- 3R-TaSe<sub>2</sub>: r2SCAN+rVV10 (remark: the magnetic order is undecided) magnitude of the spin polarization at the Fermi level 40 %